When neutral V(F) (site 6 of 6) in a sheet of MnTa2F12 (simulation box of 30 atoms) is calculated with HSE06, the calculated maximum bandgap in the neighbourhood of the Fermi energy is 2.880 eV, the calculated energy gap between occupied and unoccupied states is 2.880 eV, the net spin magnetisation per cell is 11 μ_B and the largest single-site spin moment (m_max) is 4.662 μ_B. When the (010) HfNiGe surface (Pnma) (3.8 Å thick layer) is calculated with r2SCAN+rVV10, the work function φ is 4.4 eV. When the (100) surface of KCd2F5 (Immm) (8.7 Å film) is calculated with r2SCAN+D3(BJ)-ATM, the conduction band minimum below the vacuum level is 3.3 eV. We ran vdW-DF-cx on the (010) InAuNiSn surface (C2/m) (8.3 Å thick layer) and found that its N(E) within ~0.2 eV of E_F is 0.582 states/eV per atom. When the (110) B2 CsH surface (10.5 Å thick layer) is calculated with PBEsol (remark: doubtful: the cell, or its vacuum, may be too small for this result), the conduction band minimum below the vacuum level is 0.7 eV. When the (110) ScZrP2 surface (P4/mmm) (7.9 Å thick layer) is calculated with HSE12s, the calculated E_g is 0.0 eV. We ran HSE06 on the (10-11) TiCo6Si6 surface (P6/mmm) (3.6 Å thick layer) (remark: doubtful: it includes the strain energy of another functional's geometry) and found that its surface energy per unit area is 1.7 J m-2. We ran PBEsol on neutral V(Ni) in CaNiCuSi2 (I-4m2) (simulation box of 25 atoms) and found that its N(E) within ~0.4 eV of E_F is 0.473 states/eV per atom. We ran PBEsol on In substituting for Zn in Cu2ZnSnSe3Te (Cm) (1 in 4) and found that its N(E) within ~0.4 eV of E_F is 0.196 states/eV per atom. We ran HSE06 on the (100) LaPdGe2Si surface (I4mm) (6.7 Å thick layer) and found that its work function φ is 3.9 eV. When Au(Pd) (site 3 of 3) in YPd6Cu6 (C2/m) (sublattice concentration 1/12) is calculated with PET-OMat-S (machine-learned potential), the substitutional energy is 0.0 eV. When neutral V(Rh) in Mg2Rh2Si (P4/mbm) (40-atom supercell, referenced to the pure elements) is calculated with BEEF-vdW (remark: doubtful: it includes the strain energy of another functional's geometry), the defect formation energy is 2.0 eV. We ran PBEsol on the (110) Bi2OSF2 surface (Pmc2_1) (3.4 Å thick layer) and found that its mean nearest-neighbour distance is 2.223 Å, its film thickness t from the outermost nuclear positions is 3.011 Å and its shortest interatomic distance is 2.026 Å. When Sc6Pt4AlGa (C2/m) is calculated with PBEsol, the N(E) within ~0.4 eV of E_F is 0.595 states/eV per atom and the ΔE_mix vs. Immm Sc3Pt2Al and Immm Sc3Pt2Ga is 0.911 meV atom⁻¹. We ran PBEsol+D3 on the (11-20) MgCu2Se2 surface (R-3m) (15.7 Å thick layer) and found that its surface energy per unit area is 1.0 J m-2. When a slab cut parallel to the (10-10) plane of La6GaSn2 (slab thickness of about 7 Å, surface indexed in the ordered cell) is calculated with PBEsol+SOC, the N(E) within ~0.2 eV of E_F is 1.382 states/eV per atom.